When neutral antisite Pd on the Ni sublattice (Pd_Ni) in a sheet of NiPdTaTe3 (36-atom simulation cell) is calculated with r2SCAN, the WF is 4.69 eV. We ran HSE06 on Cd substituting for Tl in TlO4Br (Pnma) (1 in 4) (remark: doubtful) and found that its net spin magnetic moment per cell is 0.000 Bohr magnetons and its largest atomic spin magnetic moment is 0.000 Bohr magnetons. When Ta-site Ba (Ba_Ta) in ferroelectric lithium tantalate (R3c, rhombohedral) (site fraction 1/8) is calculated with mTASK, the net spin magnetic moment per cell is 3 Bohr magnetons and the largest atomic spin magnetic moment is 0.637 Bohr magnetons. When In2ZnCu2Se4S (Cm, monoclinic) is calculated with SG4 (remark: doubtful: it includes the strain energy of another functional's geometry), the enthalpy of formation is -0.43 eV/atom. We ran HSEsol on the (11-20) surface of InZnCsCl6 (P312, trigonal) (thickness t = 6.5 Å) and found that its theoretical E_gap is 4.97 eV. We ran HSE06 on a neutral vacant Ga site (Va_Ga) in GaInCa2N2 (P4mm, tetragonal) (24-atom simulation cell) and found that its density of states within about 0.4 eV of the Fermi energy is 0.205 states/eV per atom. When Na substituting for Cu (site 2 of 2) in Cu3AsSe4 (I-42m) (1 in 15) is calculated with r2SCAN+SOC (remark: doubtful: it includes the strain energy of another functional's geometry), the energy of substitution is -0.98 eV. When ZnYGe (P63/mmc, hexagonal) is calculated with r2SCAN, the density of states within about 0.4 eV of the Fermi energy is 0.215 states/eV per atom. When the (110) surface of Zn3Ca2Sr (P4/mmm, tetragonal) (thickness t = 7.8 Å) is calculated with r2SCAN, the average nearest-neighbor distance ⟨dNN⟩ is 3.111 Å, the separation of the film's two opposite outermost atomic planes is 5.698 Å and the shortest nearest-neighbor distance is 3.012 Å. When a neutral vacant Ti site (Va_Ti) (site 2 of 2) in Ti2HfO6 (Cm, monoclinic) (36-atom supercell, elemental reference states) is calculated with HSE06 (remark: doubtful: the cell isn't fully relaxed), the formation energy E_f is 16.35 eV. When Zr-site Hf (Hf_Zr) in Ga2Zr (Cmmm, orthorhombic) (25% Hf-doped) is calculated with r2SCAN, the lattice parameter a is 3.971 Å, the b is 12.88 Å, the cell parameter along the c axis is 4.120 Å, the doped-site bond distance d_avg, averaged over the 12 nearest neighbours is 2.934 Å and the relative change in volume per atom is -0.822 %. We ran HSEsol on a neutral Cu vacancy (next to 1 Au, 1 Cu and 6 Sn) in Au2Cu3InSn6 (Cm) (36-atom cell) and found that its density of states within about 0.4 eV of the Fermi energy is 0.308 states/eV per atom. We ran r2SCAN on Au2SrSiSe4 (I222, orthorhombic) and found that its lattice parameter a is 6.579 Å, its b is 7.744 Å, its cell parameter along the c axis is 8.437 Å, its density is 6.378 g/cm^3, its average nearest-neighbor distance ⟨dNN⟩ is 2.446 Å and its shortest nearest-neighbor distance is 2.304 Å. We ran rMS-RPBEl on O-site Cl (Cl_O) in CrLa2CaO6 (R-3, rhombohedral) (site fraction 1/18) (remark: doubtful: the cells may differ in a second way, such as a distortion that only some of them made, so their differences needn't come from the stated change) and found that its density of states within about 0.4 eV of the Fermi energy is 0.189 states/eV per atom. We ran SevenNet-0 (machine-learned potential) on Ca3Pt4Si2 (C2/m) and found that its bulk modulus K is 78 GPa. When ZnTiZr4 (P4/mmm, tetragonal) is calculated with r2SCAN, the mean atomic volume is 20.7 Å3/atom.